Simulation summary

Hf3 N4 Ti1 in R-3m by DFT (r2SCAN) → calculated band-gap energy 0.00 eV